DFT results

1. monoclinic Sr₂SbSnAs [P2₁/m]: PET-MAD-S 1.6 (machine-learned potential) formation energy -0.95 eV/atom
2. cubic NaPd₂ [Fd-3m]: r2SCAN electron-phonon coupling constant λ 0.190, electrons' mean free path at 300 K 14.20 nm